Calculated properties

[PBEsol] ZrGe₂O₆ [Cm, monoclinic]: θD from the mean sound velocity = 592.5 K
[PBEsol] Pt₂AuCu [P4/mmm, tetragonal]: θD from the mean sound velocity = 224.6 K
[PBEsol] SrGa₂Se₄ (strontium selenogallate) [I422, tetragonal]: θD from the mean sound velocity = 228.8 K
[LDA] NaICl₂ [C2/c, monoclinic]: θD from the mean sound velocity = 157.4 K
[PBEsol] Sn₄GeSi₃ [Pmm2, orthorhombic]: θD from the mean sound velocity = 281.2 K
[PBEsol] SnSi4 [C2/m]: θD from the mean sound velocity = 448.0 K
[PET-OMAD-S (machine-learned potential)] Mg2Ge [P4/nmm]: θD from the mean sound velocity = 364.0 K; vs experiment: Mg2Ge (Fm-3m): Debye temperature 488 K
[r2SCAN] Pb₂GeSi₇ [Imm2, orthorhombic]: θD from the mean sound velocity = 359.3 K